At the r²SCAN level, Ta4GeB3 [P63/mmc] shows a plasma frequency of 4.26 eV, a Fermi-surface rms average of v_F of 5.55 ×10⁵ m/s, a λ × ρ_0 of 17.7 ×10⁻¹⁶ Ω m², a lowest plasma frequency ω_p of 3.78 eV, a largest intraband plasma frequency of 5.08 eV and a ρ_0λ along the best axis of 13.9 ×10⁻¹⁶ Ω m². At the r²SCAN level, the La-Cu-Zn compound La8CuZn2 [C2/m] shows a plasma frequency of 2.28 eV, a Fermi-surface rms average of v_F of 2.53 ×10⁵ m/s, a λ × ρ_0 of 26.0 ×10⁻¹⁶ Ω m², a lowest plasma frequency ω_p of 1.85 eV, a largest intraband plasma frequency of 2.65 eV and a ρ_0λ along the best axis of 19.2 ×10⁻¹⁶ Ω m². According to r²SCAN, SrNiSi [P213] has a plasma frequency of 2.47 eV, a Fermi-surface rms average of v_F of 4.97 ×10⁵ m/s and a λ × ρ_0 of 40.3 ×10⁻¹⁶ Ω m². At the r²SCAN+rVV10 level, La4BiAs2Se [P2/m] shows a plasma frequency of 3.13 eV, a Fermi-surface rms average of v_F of 6.34 ×10⁵ m/s, a λ × ρ_0 of 31.9 ×10⁻¹⁶ Ω m², a lowest plasma frequency ω_p of 3.07 eV, a largest intraband plasma frequency of 3.17 eV and a ρ_0λ along the best axis of 31.4 ×10⁻¹⁶ Ω m². At the r²SCAN level, antiperovskite Ca3AuN shows a plasma frequency of 3.50 eV, a Fermi-surface rms average of v_F of 4.66 ×10⁵ m/s and a λ × ρ_0 of 20.7 ×10⁻¹⁶ Ω m². According to r²SCAN, Heusler Co2NbSn has a plasma frequency of 3.12 eV, a Fermi-surface rms average of v_F of 4.03 ×10⁵ m/s, a λ × ρ_0 of 21.5 ×10⁻¹⁶ Ω m² and a current spin polarization of 96 %. According to r²SCAN, the barium platinum arsenide BaPtAs2 [Cmcm] has a plasma frequency of 3.87 eV, a Fermi-surface rms average of v_F of 6.58 ×10⁵ m/s, a λ × ρ_0 of 22.8 ×10⁻¹⁶ Ω m², a lowest plasma frequency ω_p of 2.26 eV, a largest intraband plasma frequency of 4.53 eV and a ρ_0λ along the best axis of 16.7 ×10⁻¹⁶ Ω m². According to r²SCAN, the Co-Rh-Ir compound CoRhIr2 [Cm] has a plasma frequency of 4.93 eV, a Fermi-surface rms average of v_F of 3.75 ×10⁵ m/s, a λ × ρ_0 of 8.45 ×10⁻¹⁶ Ω m², a lowest plasma frequency ω_p of 3.25 eV, a largest intraband plasma frequency of 6.63 eV and a ρ_0λ along the best axis of 4.93 ×10⁻¹⁶ Ω m².